Calculated properties

According to HSE06, V_Al in theta-aluminum(III) oxide (C2/m) (charge -2, spin 1/2, on the Al site with 4 O at a mean 1.77 Å, about Cs symmetry, nucleus: O with 4 Al at 1.80 to 2.07 Å, 2.62 Å from the atom with the most spin, mean of 2 alike) has a net p spin on the atom (in its PAW sphere) of 0.027 electrons. According to HSE06 on r2SCAN geometries, an In atom (neighbours O at 2.16, 2.20, 2.34, 2.44 and 2.47 Å; nearest metal Ga at 3.06 Å; 2.06 Å from the defect) with the most spin in its sphere at an O vacancy (charge +1; the missing O was bonded to 1 In and 3 Zn; nearest metals In at 2.1 Å, Zn at 2.1 Å, Zn at 2.4 Å, Zn at 3.0 Å and Zn at 3.1 Å) in low-density amorphous structure of InGaZnO₄ at 4.75 grams per cubic centimetre (remark: not checked against measurements; a learned potential made the glass; it may ionize in a larger cell; this method's Ga and In couplings were 30 to 70% too small in two measured radicals; the isotropic part lacks core polarization; this form is never the stable one in HSE06) has an isotropic ¹¹⁵In hyperfine coupling of 5522 MHz, a principal ¹¹⁵In hyperfine value (smallest in size) of 5465 MHz, a principal ¹¹⁵In hyperfine value (middle in size) of 5467 MHz and a principal ¹¹⁵In hyperfine value (largest in size) of 5635 MHz. At the r2SCAN level, the 12 In atoms in amorphous indium gallium zinc oxide with an atomic ratio of In:Ga:Zn = 1:3:2 (pristine structure from quench run 4) (remark: not checked against measurements; a learned potential made the glass) shows a mean initial-state In 1s binding-energy shift (of the 7 bonded to 5 O, relative to the mean of all) of 0.01 eV and a mean initial-state In 1s binding-energy shift (of the 5 bonded to 6 O, relative to the mean of all) of -0.01 eV. At the r2SCAN level, Ta-capped MnP-type NiSi(010) (thin melt-quenched cap) (layer coverage 26 nm⁻², mean over 2 configurations, surface supercell area 114 Å²) (remark: not checked against measurements; a learned potential made the layer; so thin a layer can crystallize, which makes the result depend on the cell) shows a fraction of reflected electrons that keep their in-plane wavevector of 0.37 and a fraction of electrons reflected into another band of 0.59. According to ωB97X-D3(BJ), the gas-phase reaction Si(CH3)3(N(CH3)2) + SiF(OSiH3)3 → SiF(CH3)3 + Si(OSiH3)3(N(CH3)2) (second reactant: a molecular model of a fluoride; surface modeled: silica) has an activation entropy at 298 K and 1 bar (from separated reactants, singlet path) of -248.9 J/(mol K) and a zero-point contribution to the activation enthalpy (from separated reactants, singlet path) of 13.0 kJ/mol. According to r2SCAN + one-dimensional multiphonon theory with HSE06 coupling, N_Ga in hexagonal gallium mononitride (overall spin moment 0 μB when the defect charge is 0, 1 μB when it is -1, metastable arrangement when it is 0) (remark: such values missed their lab check badly, and real capture can be far faster) has a direct multiphonon capture cross-section at 300 K (electron capture at charge 0) of 2.9e-15 cm². At the BEEF-vdW on rescaled rev-vdW-DF2 geometries level, Ga substituting for one Al atom at a depth of 5.5 Å in Al-terminated γ-TiAl(110) (reference cell for Miller indices: 4 atoms) (remark: the same calculation in rev-vdW-DF2 missed its lab check on pure metals) shows a substitution energy (Ga taken from gaseous GaH3 minus 3/2 H2, Al returned to solid Al) of -1.43 eV. According to rev-vdW-DF2//r2SCAN+rVV10, the reaction [C4H7O2]* + Mo(CO)6 → [C4H7O2]Mo(CO)5* + CO at a full inhibitor layer of butanoic acid (bound by nPrCOOH + OH* → C4H7O2* + H2O; 3.4 per nm²) on a-SiO₂ with an OH site density of 4.1 sites/nm² (1.45 nm² of surface per supercell) (remark: not checked against measurements; an unconfirmed saddle; one patch of a glass that a learned potential made; the slab has a lower form) has a transition-state energy (relative to the separated reactants) of 0.56 eV and an activation barrier (from the adsorbed state) of 1.02 eV. At the B3LYP-D4/C-PCM level, the first intermediate in the aqueous cleavage of the Si-N bond of Si(OH)3-N(SiH3)2 (a cluster model of silicon nitride) by H2PO4⁻ (3 further explicit waters, etchant at 1 mol/L, associative path; at this point: adduct) shows a Si-N distance (bond to the leaving group) of 1.754 Å. According to RPBE//r2SCAN+rVV10, the reaction O-H* + SnMe4 → O-SnMe3* + CH4 (first ligand exchange) on hydroxylated β-Ga₂O₃(010) with 5.8 terminal and 5.8 bridging OH/nm² (slab model with a 1.37 nm² lateral cell) (remark: not checked against measurements) has an adsorption energy before reaction (negative if bound) of 0.57 eV, a reaction energy (from the separated reactants to the separated products) of -0.34 eV, a reaction energy (from the separated reactants to the separated products, at the best site found) of -0.43 eV, a reaction energy (from the separated reactants to the adsorbed products, before desorption) of -0.04 eV and a desorption energy of the gaseous product of -0.30 eV. According to HSE06 at r2SCAN's lattice, Ca on Hf's site next to Si on Hf's site in monoclinic HfO2 (P21/c) (charge -2, C1 symmetry, local vibrational mode: the 2nd highest of 2) (remark: its lab check passed, but had no case like this; the structure may be metastable in r2SCAN) has a harmonic wavenumber of 878 cm-1. At the r2SCAN+rVV10//rev-vdW-DF2 level, the reaction 2 RuSi(s) + SiH3CH3(g) → Ru2Si3(s) + H2(g) + CH4(g) (remark: not checked against measurements) shows an electronic reaction energy of -0.93 eV, a reaction free energy with each gas at 1 bar (200 °C) of -1.32 eV, a reaction free energy with each gas at 1 bar (300 °C) of -1.41 eV and a reaction free energy with each gas at 1 bar (400 °C) of -1.49 eV. At the PBEsol on r2SCAN geometries level, silicon impurity atoms dissolved in molybdenum mononitride (MoN) (Pnma) (rich limits from the elemental reference phases or the onset of spontaneous vacancy formation, neglecting secondary compound phases) (remark: not checked against measurements; the perfect host can distort, which makes this less sure; this route is in doubt) shows an equilibrium activation energy of diffusion as an interstitial, from its most stable site (Mo-rich) of 6.36 eV and an equilibrium activation energy of diffusion as an interstitial, from its most stable site (N-rich) of 7.43 eV. At the optB88-vdW//rev-vdW-DF2 level, the reaction SiCl* + H* → HCl* + Si* on Si-terminated C54-TiSi2(111) (remark: not checked against measurements; the surface itself rearranges) shows a reaction energy (each species adsorbed separately) of 1.03 eV. At the r2SCAN level, an H atom (of a hydroxyl; nearest O at 0.983 and 1.78 Å; its O has Ga at 1.83 Å (which has 4 O), Ga at 2.07 Å (5 O)) at interstitial H (charge +1; as a hydroxyl; nearest metals Ga at 2.3 Å, Ga at 2.6 Å, Ga at 2.6 Å, Ga at 2.7 Å and Ga at 2.9 Å) in amorphous In-Ga-O with In:Ga = 1:5 (remark: such values missed their lab check, which had only other elements; a learned potential made the glass) shows a quadrupole coupling C_Q of ²H of 0.233 MHz and a field-gradient asymmetry η of 0.12. At the vdW-DF2 level, adsorbed O atom on the bare (111) surface of aluminum (surface concentration 0.91E14 cm-2) (remark: the same calculation in r2SCAN+rVV10 missed its lab check) shows an adsorption energy (negative if bound) of -7.43 eV and an adsorption energy (against half a free O2 molecule) of -4.73 eV. At the PBEsol on rescaled r2SCAN geometries level, the Al_Cu–Mn_Cu defect pair in copper (Cu) (Fm-3m) (supercell of 108 sites, pair distance 3.56 Å, ideal sites 3.57 Å apart, 4 shared host neighbours) (remark: the same calculation in r2SCAN missed its lab check on indium's pairs in Cu and Ag) shows a binding energy (positive if they attract) of 0.020 eV. At the HISS level, V_O + N near the interface of a-SiO₂ on a-InGaZnO₄ (model 2) (in the amorphous InGaZnO₄, 3.2 Å away from interface 1) (remark: one site in one model; not checked against measurements) shows a binding energy (positive if bound) relative to a free N atom (charge +1 before and after) of 3.32 eV, a binding energy (positive if bound) relative to a free N atom (charge 0 before and after) of 4.20 eV and a binding energy (positive if bound) relative to a free N atom (Fermi level at the CBM of amorphous InGaZnO4) of 6.16 eV. At the ωB97X-D3(BJ) level, the product complex of the gas-phase silylation Ta((CH3)3CN)(N(CH3)2)3 + SiH4 → Ta((CH3)3CN)(N(CH3)2)2(SiH3) + HN(CH3)2 (spin-zero state) shows an entropy at 298 K and 1 bar relative to the separated reactants of -140.7 J/(mol K) and a total Hirshfeld charge on the first reactant's atoms of 0.13 e. At the r2SCAN+rVV10 level, the reaction Hf(NMe2)4 → C8H23HfN4* + H* (by C-H scission; Hf(NMe2)4 = tetrakis(dimethylamido)hafnium) at a full inhibitor layer of trimethoxy(propyl)silane (bound by Si(nPr)(OMe)3 → SiC5H13O2* + CH2O* + ½ H2; 2.0 per nm²) on clean (110) facet of W (1.48 nm² of surface per supercell) (remark: an unconfirmed saddle; the inhibitors move aside, over an unknown barrier) shows a reacting C-H distance at the transition state of 1.59 Å, a reacting H-W distance at the transition state of 1.83 Å and a reacting C-W distance at the transition state of 2.54 Å. According to r2SCAN+rVV10, one Ne atom in organosilicate glass (SiCOH) with CH2 as a quarter of its bridges (modelled as Si32C16O48H32) (at one cell's lowest site, centred 2.75 Å from the nearest atom of the undisturbed glass, closest contact Ne to H 2.76 Å, at rest) (remark: the glass is a bond-switching model) has a Bader charge of Ne of -0.01 e, a largest displacement of an atom of the glass of 0.02 Å and a strain energy of the glass of 0.00 eV. According to ωB97M-V//ωB97X-D3(BJ), the gas-phase ion-pair formation e⁻ + InH(NMe3) → InH⁻ + NMe3⁺ + e⁻ (remark: not checked against measurements) has a thermochemical threshold energy at 0 K of 7.98 eV. According to HSE06, Sb atom adsorbed on the surface of a freestanding 1T-SnSe₂ monolayer (remark: depends on the cell's size; not checked against measurements) has a binding energy of the free neutral atom to the sheet (positive if bound) of 1.48 eV. According to r2SCAN+rVV10//rev-vdW-DF2, H₂* → 2 H* on O-precovered Ru(0001) (11.8 O/nm²) (slab area 1.02 × 10⁻¹⁴ cm² per cell) (remark: the same calculation in rev-vdW-DF2 missed its lab check on clean surfaces' barriers; a stray imaginary mode, so a lower structure may lie near) has an activation barrier from the adsorbed reactant of 0.09 eV. According to HSE06, Cl on S's site in free-standing monolayer MoS2 (2H) under 2% biaxial tension (remark: a lower bound, as the guest's own compounds aren't counted; not checked against measurements) has a formation energy when neutral (Mo-rich, with Cl from Cl2 gas) of -0.25 eV and a formation energy when neutral (S-rich, with Cl from Cl2 gas) of 1.20 eV. At the r2SCAN+rVV10 level, a neutral Mg atom on Ga's site in H-passivated GaN(0001) (2×2) surface with N adatoms (slab model with a 1.05 nm² lateral cell) (remark: the polar slab has an unscreened field) shows a Bader charge of the Mg atom (in the third atomic layer) of 1.70 e and a Bader charge of the Mg atom (in the fifth atomic layer) of 1.69 e. At the PBEsol + defect scattering theory level, C_Si in niobium disilicide (NbSi₂) (P6₂22) (remark: not checked against measurements) shows a residual resistivity in the dilute limit (averaged over directions) of 14.5 μΩ cm per at.%. According to RPBE//rev-vdW-DF2, the dissociation step *CC(O)CO → *CCO + *CO on the (111) facet of Mo has an activation barrier from the adsorbed reactant of 0.51 eV. According to r2SCAN ΔSCF on r2SCAN+rVV10 geometries, an N atom (bonded to 2 C and Hf, and to Si of the surface; one of 3 alike) of intact adsorbed HfCp(NMe2)3 on bare CoSi2(111), ending in a Si-Co-Si trilayer (coverage 0.91 per nm²) (remark: its lab check passed, but had no case like this) has a core-level N 1s binding energy (from the Fermi level, calibrated to one measured line) of 399.09 eV. At the r2SCAN+rVV10 level, rutile TiO₂ ((001) epilayer at 25% of the pseudomorphic strain on WO₂, SG I-4) (remark: not checked against measurements; its symmetry isn't settled) shows a mean bond length of Ti of 1.957 Å, a shortest bond of Ti of 1.893 Å, an effective coordination number of Ti of 5.8, a largest displacement of Ti from its ideal site of 0.10 Å and a largest displacement of O from its ideal site of 0.00 Å. At the PBEsol (partly with r2SCAN force constants) + T-matrix and Boltzmann transport level, Zn_C in 4H-carborundum (4H polytype, hexagonal carbon site, q = +1, 3 unpaired spins, without phonon-carrier scattering, defect density 1e20 cm⁻³, orientation-averaged) (remark: the same calculation in r2SCAN missed its lab check on dopants that give free carriers; leaves out scattering by the defect's spin or reorientation; from a small supercell, whose images affect the defect strongly) shows a lattice thermal conductivity at 300 K (with only the defect's mass change) of 206 W/(m K). At the r2SCAN+rVV10 level, the reaction Si-O + NH3 → Si-NH2 + H-O of one molecule with one Si-O bond in porous organosilicate glass (SiCOH) with two methyl groups to three Si (modelled as Si27C18O45H54) (at one 1.62 Å bond picked as typical, with the attacked Si bonded to 3 O and 1 C, and the leaving O to 2 Si at an angle of 152° to the bond, with the molecule beside it, before it reacts) (remark: the glass is a bond-switching model) shows a Bader charge of the attacked Si of 3.16 e, a Bader charge of the leaving O of -1.65 e, a Bader charge of the molecule's N of -1.19 e and a Bader charge of the transferred H of 0.41 e.